When a rearranged form of fluorinated α-Al2O3(1-102), with terminal F and bridging F, after adsorbing 1.6 HF per nm² (1.22 nm² cell) is calculated with r2SCAN+rVV10 (remark: a rebuilt layer, which a real surface needn't reach), the average Bader charge, before surface modification, on surface O atoms that receive 1 added H is -1.71 e, the ⟨q_Bader⟩ after modification, surface O coordinated by 1 added H is -1.48 e, the mean O–Al back-bond length before modification, for back bonds that stay intact, surface O bonded to 1 of the added H is 1.739 angstrom and the mean interatomic distance along intact O–Al back bonds in the modified surface, for surface O binding 1 added H is 1.814 angstrom.

We ran HSE06 on r2SCAN geometries on an O atom (bonded to 2 Ga and 2 Zn; 3.69 Å from the defect) at interstitial H (charge +1; as a hydroxyl; nearest metals Zn at 2.3 Å, Zn at 2.5 Å, Ga at 2.6 Å, Zn at 2.8 Å and Zn at 2.9 Å) in a-GaZnO (Ga:Zn = 1:2) (remark: such values missed their lab check; a learned potential made the glass) and found that its ¹⁷O quadrupolar coupling constant C_Q is 1.45 MHz.